Calculations on TaGaO₄ in C2/m with DFT (PBEsol) (remark: doubtful) yield a hole effective mass m_h* harmonically averaged over directions of 5.371 m_0.
With mTASK, we obtain for TlK₂Br₃ in Immm (remark: doubtful) a hole effective mass m_h* harmonically averaged over directions of 1.132 m_0.
With DFT (LDA), we obtain for Ge2SSe in P21/c a hole effective mass m_h* harmonically averaged over directions of 0.407 m_0.
Calculations on ordered AgGaS₀.₅Se₁.₅ in C2 with DFT (PBEsol) yield a hole effective mass m_h* harmonically averaged over directions of 0.168 m_0 and a median photon energy hν for optical transitions of 4.117 eV.
Calculations on Sr2Mn2SnO8 in C2/m with DFT (PBEsol) (remark: doubtful) yield a hole effective mass m_h* harmonically averaged over directions of 8.861 m_0.
With WC, we obtain for Cd3HgSe2S2 in Amm2 a hole effective mass m_h* harmonically averaged over directions of 0.150 m_0 and an energy of mixing ΔE_mix (reference states: Cd₃HgS₄ and Cd₃HgSe₄, both in space group Amm2) of 4.504 meV/atom.
Calculations on HgP₂ in P4₃2₁2 with DFT (PBEsol) yield a hole effective mass m_h* harmonically averaged over directions of 0.453 m_0, a modulus of rigidity (Hill average) of 32.66 GPa, a VRH-averaged elastic modulus E of 84.21 GPa, an elastic stiffness c11 of 94.52 GPa and an elastic stiffness c12 of 47.85 GPa.
With r2SCAN+rVV10, we obtain for Pb2Ti3O8 in C2/m a hole effective mass m_h* harmonically averaged over directions of 0.635 m_0.
Calculations on Rb2PdCl3I in Amm2 with rMGGAC (remark: doubtful) yield a hole effective mass m_h* harmonically averaged over directions of 2.479 m_0.
With DFT (r2SCAN), we obtain for ordered Ba₀.₂₅Ca₀.₇₅Zr₀.₅Ti₀.₅O₃ in R3m a hole effective mass m_h* harmonically averaged over directions of 1.454 m_0.
Calculations on MgPdO3 in R-3 with DFT (r2SCAN) yield a hole effective mass m_h* harmonically averaged over directions of 3.044 m_0, a modulus of rigidity (Hill average) of 81.27 GPa, a VRH-averaged elastic modulus E of 211.1 GPa, an elastic stiffness c11 of 299.8 GPa, an elastic stiffness c12 of 133.4 GPa and an elastic stiffness c13 of 120.2 GPa.
Calculations on TlBeBr₃ in C2/m with DFT (r2SCAN) yield a hole effective mass m_h* harmonically averaged over directions of 1.526 m_0.
Calculations on Na2CdGeO4 in I-4 with DFT (PBEsol) yield a hole effective mass m_h* harmonically averaged over directions of 2.855 m_0, a modulus of rigidity (Hill average) of 21.15 GPa, a VRH-averaged elastic modulus E of 57.40 GPa, an elastic stiffness c11 of 98.65 GPa and an elastic stiffness c12 of 48.86 GPa.
Calculations on orthorhombic Bi₂SiO₅ in Cmc2₁ with optB88-vdW yield a hole effective mass m_h* harmonically averaged over directions of 1.332 m_0.
Calculations on Sc₂Te₃ in R-3c with hybrid DFT (HSE06) yield a hole effective mass m_h* harmonically averaged over directions of 0.176 m_0.
Calculations on LiBaInCl6 in P312 with BEEF-vdW yield a hole effective mass m_h* harmonically averaged over directions of 4.790 m_0.
Calculations on Pt₂SnO₆ in C2/m with rVV10 yield a hole effective mass m_h* harmonically averaged over directions of 2.089 m_0, a modulus of rigidity (Hill average) of 49.67 GPa, a VRH-averaged elastic modulus E of 124.5 GPa and a ν_H of 0.254.
Calculations on Cs₂SCl₄Br₂ in I4/mmm with r2SCAN+D3(BJ)+SOC yield a hole effective mass m_h* harmonically averaged over directions of 1.950 m_0.
Calculations on a freestanding sheet of CdBr₂ in R-3m (3-layer-thick film) with r2SCAN+rVV10 (remark: doubtful) yield a hole effective mass m_h* harmonically averaged over directions of 0.909 m_0.
Calculations on Rb2CaZn2Se4 in C2/m with hybrid DFT (HSE06) (remark: doubtful) yield a hole effective mass m_h* harmonically averaged over directions of 0.831 m_0.
Calculations on a sheet of ZrSn4S10 in C2/m (2 layers) with r2SCAN+D3(BJ)-ATM yield a hole effective mass m_h* harmonically averaged over directions of 0.406 m_0.
With SCAN+rVV10, we obtain for SnCdNaKS₄ in I-4 a hole effective mass m_h* harmonically averaged over directions of 0.933 m_0.
Calculations on BiYSb₄O₈BrCl in I4mm with SG4 yield a hole effective mass m_h* harmonically averaged over directions of 0.683 m_0, a modulus of rigidity (Hill average) of 44.76 GPa, a VRH-averaged elastic modulus E of 113.1 GPa, a frequency of the highest optical mode at Γ in the computed cell of 530.1 cm^-1, a ν_H of 0.263 and a polycrystalline longitudinal sound velocity of 4.539 km s⁻¹.
Calculations on Ba₈Sb₃AsH₄ in I4mm with DFT (r2SCAN) yield a hole effective mass m_h* harmonically averaged over directions of 0.392 m_0 and an energy of mixing ΔE_mix (reference states: Ba₂SbH and Ba₂AsH, both in space group P4/nmm) of 5.870 meV/atom.
Calculations on ordered Ba₀.₅Sr₀.₅ZrO₃ in Imm2 with WC (remark: doubtful) yield a hole effective mass m_h* harmonically averaged over directions of 2.467 m_0.
Calculations on Al₃Zn₂MgSb₃Te₃ in Cm with SCAN+rVV10 yield a hole effective mass m_h* harmonically averaged over directions of 0.218 m_0 and an energy of mixing ΔE_mix (reference states: ZnAlSbTe and MgAlSbTe, both in space group R3m) of 1.943 meV/atom.
With DFT (r2SCAN), we obtain for ordered BeZn₂.₅Hg₁.₅Te₅ in Pm a hole effective mass m_h* harmonically averaged over directions of 0.213 m_0, a median photon energy hν for optical transitions of 4.438 eV and an energy of mixing ΔE_mix (reference states: BeZn₄Te₅ and BeHg₄Te₅, both in space group R3m) of 6.548 meV/atom.
Calculations on GaAgP₂Se₆ in C2 with r2SCAN+D3(BJ) yield a hole effective mass m_h* harmonically averaged over directions of 0.643 m_0 and a median photon energy hν for optical transitions of 4.637 eV.
Calculations on Li₂TeF₆ in P312 with DFT (PBEsol) yield a hole effective mass m_h* harmonically averaged over directions of 2.144 m_0, a modulus of rigidity (Hill average) of 15.02 GPa, a VRH-averaged elastic modulus E of 39.89 GPa, an elastic stiffness c11 of 71.03 GPa, an elastic stiffness c12 of 32.52 GPa and an elastic stiffness c13 of 23.10 GPa.
With DFT (PBEsol), we obtain for TlCsTe in P3m1 a hole effective mass m_h* harmonically averaged over directions of 0.879 m_0, a modulus of rigidity (Hill average) of 5.37 GPa, a VRH-averaged elastic modulus E of 14.38 GPa, an elastic stiffness c11 of 24.05 GPa and an elastic stiffness c12 of 9.29 GPa.
Calculations on ordered Ba₀.₅Sr₀.₅LaNSe in Pc with DFT (r2SCAN) yield a hole effective mass m_h* harmonically averaged over directions of 1.662 m_0 and an energy of mixing ΔE_mix (reference states: BaLaNSe and SrLaNSe, both in space group Pca21) of 12.54 meV/atom.
With LDA+U, we obtain for V₂Sr₂O₇ in C2/m a hole effective mass m_h* harmonically averaged over directions of 2.815 m_0.